Computed values

crystal	space group	case	functional	remark	result
Hf_Al near the a-HfO2/a-Al2O3 interface	-	within a-Al2O3, 1.1 Å beyond interface 1, first shell of 5 O	TASK	one site in one model; a metastable level in HSE06; the glass itself may hold the carrier; the same calculation in HSE06 missed its lab check	E(+1/0) − E_V, with E_V of amorphous HfO2 5.02 eV
bixbyite indium oxide	-	Mo dopant on an In site, +2 charge state, spin-1/2, at the In site with 6 O neighbors at an average distance of 2.19 Å, near-C2 symmetry	r²SCAN on HSE06 geometries	-	integrated spin density summed over all In sites 0.04 electrons; integrated spin density summed over all Mo sites 0.79 electrons; integrated spin density summed over all O sites 0.16 electrons
reaction HfH(cyclo[CCHCHCHCH])(Cp)* → HfH(Cp)* + cyclo[CCHCHCHCH]* on Hf/N-terminated HfN(100)	-	-	harmonic transition-state theory on RPBE//rev-vdW-DF2	the saddle has no imaginary mode on a rigid slab	log10 of the rate constant of the forward reaction in s⁻¹ at 200 °C -4.8; log10 of the rate constant of the forward reaction in s⁻¹ at 300 °C -1.7; log10 of the rate constant of the forward reaction in s⁻¹ at 400 °C 0.6; log10 of the site-normalized backward rate constant in s⁻¹ at unit coverages, 300 °C 6.5
tetragonal strontium titanate	-	Ru dopant on a Ti site, charge -1, spin 1/2, about C4h symmetry, nucleus: O with 1 Ti at 1.89 Å, 1 Ru at 2.00 Å and 3 Sr at 2.68 to 2.85 Å, 2.0 Å from the atom with the most spin, mean of 4 alike	DD-PBE0 on HSE06 geometries	some of the distortion may be the host's own	¹⁷O hyperfine coupling (A_xx + A_yy + A_zz)/3 -0.64 MHz; ¹⁷O dipolar hyperfine coupling T (A∥ = a_iso + 2T) -7.20 MHz; ¹⁷O nuclear quadrupole coupling e²Qq/h -3.07 MHz; integrated spin magnetization in the atom's Voronoi volume 0.051 electrons
β-phase PbF2(111)	-	reaction Pb* + 2 F* + H2(g) → Pb vacancy + PbHF(g) + HF(g) at a top Pb atom (originally bonded to 7 F), simulation cell with a 1.35 nm² cross-section parallel to the surface	RPBE//r²SCAN+rVV10	r2SCAN+rVV10 missed its lab check on which materials etch; may include a rearrangement of the surface; the vacancy's form may be peculiar to r2SCAN+rVV10	net reaction energy per atom removed 4.12 eV
gaseous PCl2(NiPr2)	-	name: dichloro(diisopropylamino)phosphine	ωB97M-V//ωB97X-D3(BJ)	not checked against measurements	IE_v 8.85 eV; adiabatic electron affinity E_ea 0.77 eV; anion vertical detachment energy 3.19 eV
antimony (Sb)	R-3m	decohesion between adjacent (0001) planes, A7-structured	r2SCAN	this method missed its lab check; leaves out plastic flow and lattice trapping	minimum Griffith mode-I fracture toughness over crack-front directions 0.112 MPa m^0.5; mode I critical stress intensity factor from the Griffith criterion, maximized over crack-front directions 0.115 MPa m^0.5
gaseous LuBr2	-	name: lutetium dibromide	G0W0@ωB97X-D3(BJ)//ωB97X-D3(BJ)	not checked against measurements	binding energy of occupied level 7 counted down from the HOMO, degenerate levels counted once 17.6 eV; binding energy of occupied level 8 counted down from the HOMO, degenerate levels counted once 23.2 eV; binding energy of occupied level 9 counted down from the HOMO, degenerate levels counted once 23.5 eV; binding energy of occupied level 10 counted down from the HOMO, degenerate levels counted once 37.3 eV
V_O–N complex near the o-Hf0.5Zr0.5O2(100)/a-Al2O3 interface	-	d_int = 0.0 Å (in a-Al2O3, from interface #1)	TASK	one site in one model; shallow levels aren't counted; includes a wider rearrangement of the stack; a more oxidized form may be more stable; its depth differs with its charge	equilibrium defect charge state for E_F at the orthorhombic Hf0.5Zr0.5O2 VBM 5 e; most stable charge state for E_F at the conduction band minimum of orthorhombic Hf0.5Zr0.5O2 -1 e
Ti diffusion along the Ir Σ5(001) twist GB (fcc)	-	-	r2SCAN	this method missed its lab check	sum of migration energy along [310] and any defect formation energy 2.76 eV; sum of migration energy along [-130] and any defect formation energy 2.78 eV; change in diffusion activation energy from bulk to boundary (direction of lowest activation energy) -1.67 eV; activation enthalpy of s·δ·D_gb relative to volume diffusion, lowest-energy direction -1.86 eV
amorphous In-Ga-Zn-O (In:Ga:Zn = 1:1:4)	-	O atom (bonded to 1 In, 1 Ga and 2 Zn; 3.78 Å from the defect) at interstitial H (charge +1; as a hydroxyl; nearest metals Zn at 2.3 Å, Ga at 2.4 Å, Zn at 2.5 Å, Ga at 2.6 Å and Zn at 3.1 Å)	HSE06 on r²SCAN geometries	such values missed their lab check; a learned potential made the glass; includes a lasting rearrangement of the glass	C_Q(¹⁷O) 3.68 MHz
cubic gallium phosphide	-	Zn dopant on a Ga site neighboring a Cd dopant on a Ga site, ground-state configuration in each charge state	HSE06	not checked against measurements	change in defect formation energy at -1.5% volumetric strain under hydrostatic deformation, charge state 0 68 meV; change in defect formation energy at +1.5% volumetric strain under hydrostatic deformation, charge state 0 -69 meV; ΔE_f at -2% biaxial strain in the (001) plane, lowest-energy defect orientation, q = 0 -68 meV; change in defect formation energy at -1% strain under uniaxial stress along [110] for charge state 0, most favorable orientation -86 meV; change in defect formation energy at +1% strain under uniaxial stress along [110] for charge state 0, most favorable orientation -67 meV
Zn4SeS3	P-43m	Ir on Zn's site, an ordered alloy	HSE06	-	zero-phonon line energy E_ZPL for capture of an electron by the defect with charge +1 2.12 eV; Franck–Condon relaxation energy on electron trapping by the +1 charge state 0.38 eV; mean phonon energy ħω for electron capture at q = +1 32 meV; Huang–Rhys factor S (lower bound, electron capture, q = +1) 11.9; classical ΔE_b for nonradiative electron capture at charge +1 2.03 eV; luminescence peak if a centre of charge +1 captures an electron radiatively 1.74 eV
rock-salt magnesium oxide	-	Tc dopant on a Mg site, charge +2, spin 3/2, about Oh symmetry, nucleus: Tc with 6 O at 2.02 Å, part of the defect and with the most spin	HSE06	transition-metal guests' couplings missed their lab check; the orbital term is left out, and may be large	isotropic ⁹⁹Tc hyperfine coupling a -340 MHz; technetium-99 anisotropic hyperfine coupling b (A∥ = a + 2b) 0.00 MHz
an O vacancy near the interface of HfSiO4 on Si(001)	-	0.9 Å into the amorphous HfSiO4 from interface 1, the upper (001) face of Si against HfSiO4, total charge 0, reaction: Si-Si + H2 → Si-H + H-Si	r2SCAN	one path at one site in one model; not checked against measurements	forward energy barrier 1.42 eV; reverse barrier 2.01 eV; reaction energy -0.58 eV
amorphous ternary oxide containing indium and gallium in a mole ratio of 3 to 1	-	O atom (bonded to 1 In and 3 Ga; 2.74 Å from the defect) at an O vacancy holding one H (charge -1; as H on metal; the missing O was bonded to 3 In and 1 Ga; nearest metals In at 1.9 Å, In at 2.0 Å, Ga at 2.1 Å, In at 2.7 Å and Ga at 3.7 Å)	r2SCAN	such values missed their lab check; a learned potential made the glass; it may ionize in a larger cell; metals trap two of the electrons, and in HSE06 such forms are almost never as stable as charge +1	C_Q(¹⁷O) 2.27 MHz; asymmetry parameter η of the electric field gradient tensor 0.55
zinc-blende GaAs	F-43m	Cu on Ga's site next to S on As's site, in its lowest form at each charge	HSE06	-	V_rel (q = 0) -9.1 Å3; minimum dE_f/dε over defect orientations for biaxial tensile strain in the (001) plane, charge state 0 31 meV/%; (dE_f/dε_∥)_max over orientations, (001) biaxial strain, tension positive, q = 0 81 meV/%; lowest slope of formation energy vs. tensile strain among defect orientations, uniaxial stress along [110], charge 0 7 meV/%; dE_f/dε for uniaxial stress ∥ [110] (ε > 0 in tension, q = 0, max. over orientations) 73 meV/%
ruthenium monosilicide (RuSi)	Pm-3m	constant hydrostatic P = −2 GPa, tension ∥ [111], other σ_ij relaxed, σ and ε referenced to the state under P alone	r2SCAN	past the first instability in r2SCAN	stiffness of the softest long-wavelength acoustic mode at a tensile strain of 7.5% 68.6 GPa; stiffness of the softest long-wavelength acoustic mode at a tensile strain of 10% 58.1 GPa; stiffness of the softest long-wavelength acoustic mode at a tensile strain of 17.5% 22.6 GPa
the reaction Al(CH3)2Cl* → Al(CH3)Cl* + CH3* on Al-terminated θ-CuAl2(001) precovered with 2.2 hfac per nm²	-	1.83 nm² cell, hfac: hexafluoroacetylacetonate	RPBE//rev-vdW-DF2	the layer has a lower arrangement that the search missed; counts from the reactant's rearranged layer; the top may be too high, as its layer is in a higher form than the reactant's; the search may have missed a lower arrangement of the layer; it binds differently on the clean surface; the clean surface's cell may differ in width	transition-state destabilization relative to the clean surface, both energies referenced to the gas (positive = less stable) 1.68 eV
surface reaction Rh(CH2CHCH2)(CO)2* ⟶ Rh(CH2CHCH)(CO)2* + H* over Si-terminated MnP-type RhSi (011) (b < a < c) bearing 12.6 Si per nm² of precoverage	-	1.58 nm² of surface per periodic cell	harmonic transition-state theory on optB88-vdW//rev-vdW-DF2	the same calculation in rev-vdW-DF2 missed its lab check on clean surfaces' barriers; an adsorbed state may be short-lived; the surface itself rearranges; the search may have missed a lower arrangement of the layer; may be too fast, as any rise to the separated fragments isn't counted	log10 of the rate constant of the forward reaction in s⁻¹ at 200 °C 1.6; log10 of the rate constant of the forward reaction in s⁻¹ at 300 °C 3.6; log10 of the rate constant of the forward reaction in s⁻¹ at 400 °C 5.0
organosilicate glass (SiCOH) with one methyl group to three Si (modelled as Si30C10O55H30)	-	reaction Si-CH3 + CH3OH → Si-OCH3 + CH4 of one molecule with one Si-CH3 bond, at one 1.84 Å bond picked for a low transition state, with the attacked Si bonded to 3 O and 1 C, and the leaving C to 3 H and 1 Si at angles of 110°, 111° and 112° to the bond, before the molecule comes	r²SCAN+rVV10	the glass is a bond-switching model	Bader charge on the attacked Si atom 3.15 e; net atomic charge of the leaving C from Bader analysis -0.75 e
amorphous SiO2 terminated with free OH groups at 1.4 per nm²	-	etch step (*O)3Si(OH) + HF(g) + H2O(g) → (*O)2SiF(OH) + *OH + H2O(g) (HF breaking the Si-O back bond, with H2O as the proton's relay), reacting Si initially has O nearest neighbors at 1.62, 1.64, 1.64 and 1.66 Å and loses its bond to the one at 1.66 Å, 1.45 nm² cell	r²SCAN+rVV10	one patch of a glass that a learned potential made; one site of one small amorphous model; the surface is metastable, as it has a lower form	E_coads(with ZPE) − E_coads(without ZPE) for both molecules before reaction 0.21 eV; vibrational zero-point energy of the separated products relative to that of the separated reactants 0.13 eV
bare Pt(111)	-	ordered monolayer of the phosphonic acid C11H26NO3P (R-PO(OH)2 → RPO3H* + ½ H2, R = 11-aminoundecyl), 4.28 molecules per nm², 2 per cell	optB88-vdW on rev-vdW-DF2 geometries	not checked against measurements; noisy by about 0.05 eV	work function of the unfunctionalized surface 6.00 eV
amorphous ternary oxide containing indium and zinc in a mole ratio of 2 to 1	-	O atom (bonded to 2 In and 1 Zn; 2.83 Å from the defect) at an O vacancy (charge 0; the missing O was bonded to 3 In and 1 Zn; nearest metals In at 1.2 Å, In at 2.2 Å, In at 2.4 Å, Zn at 2.6 Å and In at 3.6 Å)	LAK on r²SCAN geometries	such values missed their lab check; a learned potential made the glass; it may ionize in a larger cell	C_Q(¹⁷O) 3.75 MHz
cassiterite (tin dioxide)	-	Mo dopant on a Sn site, μ_tot(q = +1) = 1 μB, μ_tot(q = 0) = 2 μB	r2SCAN	one charge would lose its carrier to a band; from an extrapolated curve; such values missed their lab check	Franck–Condon shift d_FC in charge state 0, from the geometry of charge state +1 0.64 eV; Huang–Rhys factor for lattice relaxation after the charge-state change +1 → 0, evaluated in charge state 0 9.6
amorphous In-Ga-Zn-O (In:Ga:Zn = 1:4:1)	-	Ga atom (bonded to 4 O; 3.17 Å from the defect) at interstitial H (charge +1; as a hydroxyl; nearest metals Ga at 2.3 Å, Ga at 2.6 Å, In at 2.7 Å, Zn at 3.0 Å and Ga at 3.2 Å)	r2SCAN	not checked against measurements; a learned potential made the glass; without the cell's charged background, about 0.2 eV higher per unit of positive charge; with the core hole its sign may differ	initial-state Ga 1s binding energy relative to the average for gallium in the defect-free film 0.18 eV; change in the atom's initial-state Ga 1s binding energy on introducing the defect 0.10 eV
amorphous ternary oxide containing gallium and zinc in a mole ratio of 1 to 2	-	O atom (neighbours Zn at 1.83 Å (which has 3 O), Zn at 1.90 Å (4 O), Zn at 1.98 Å (4 O); 2.98 Å from the defect) at an O vacancy (charge +2; the missing O was bonded to 4 Zn; nearest metals Zn at 1.9 Å, Zn at 2.1 Å, Zn at 2.4 Å, Zn at 3.0 Å and Zn at 3.3 Å), 1 eV line broadening, absolute energy scale set by the measured peak of ZnO	LAK with a full core hole on r²SCAN geometries	not checked against measurements; a learned potential made the glass	O K-edge absorption cross section at the 1st of 4 peaks 0.88 Mb; σ_peak (O K-edge, 2nd of 4 peaks) 0.74 Mb; O K-edge absorption cross section at the 3rd of 4 peaks 0.58 Mb; O K-edge XAS intensity at the top of peak 4 of 4 (as a cross section) 0.46 Mb
amorphous In-Ga oxide (In:Ga = 1:5)	-	O atom (bonded to 3 Ga; 2.98 Å from the defect) at an O vacancy holding one H (charge +1; as H on metal; the missing O was bonded to 3 Ga; nearest metals Ga at 1.8 Å, Ga at 2.0 Å, Ga at 2.1 Å, Ga at 3.1 Å and Ga at 3.6 Å)	r2SCAN	such values missed their lab check; a learned potential made the glass	C_Q(¹⁷O) 5.36 MHz; asymmetry parameter η of the electric field gradient tensor 0.27
reaction of Ta(CH3)Cl4 with HCl to form TaCl5 and CH4 in the gas phase	-	-	CCSD(T)//ωB97X-D3(BJ)	the same calculation in ωB97M-V missed its lab check on activation energies; its basis overbinds saddles with such heavy atoms, so the barrier is probably too low	H(TS) − H(separated reactants) at 298 K on the singlet (S = 0) surface 27.8 kJ mol⁻¹
HfSiO4	I41/amd	La on Hf's site next to La on Hf's site, charge 0, spin 1, about C1 symmetry, nucleus: O with 1 Si at 1.65 Å and 2 Hf at 2.17 to 2.29 Å, 2.26 Å from the atom with the most spin	DD-PBE0 on HSE06 geometries	the defect's images may have set the spin's place	¹⁷O hyperfine coupling (A_xx + A_yy + A_zz)/3 -26.2 MHz; ¹⁷O dipolar hyperfine coupling T (A∥ = a_iso + 2T) -26.8 MHz; ¹⁷O nuclear quadrupole coupling e²Qq/h 3.96 MHz; integrated spin magnetization in the atom's Voronoi volume 0.318 electrons
aqueous conversion of [Mg(C5H7O2)(OH)(H2O)3] (octahedral, singlet, ligand bound by 2 carbonyl O) to [Mg(C5H7O2)(OH)(H2O)] (tetrahedral, singlet, ligand bound by 2 carbonyl O)	-	balanced by liquid water; ligand, in any protonation state: acetylacetonate	ωB97M-V/SMD//B3LYP-D4 with no outer waters	not checked against measurements	standard free energy change ΔG° at 25 °C 14.5 kJ mol⁻¹
alpha-quartz GeO2	P3121	Al on Ge's site next to N on O's site, charge 0, spin 1, about C1 symmetry, nucleus: O with 2 Ge at 1.75 Å, 3.18 Å from the atom with the most spin	DD-PBE0 on HSE06 geometries	-	¹⁷O hyperfine coupling (A_xx + A_yy + A_zz)/3 -2.56 MHz; ¹⁷O dipolar hyperfine coupling T (A∥ = a_iso + 2T) -0.88 MHz; ¹⁷O nuclear quadrupole coupling e²Qq/h -7.40 MHz; integrated spin magnetization in the atom's Voronoi volume 0.009 electrons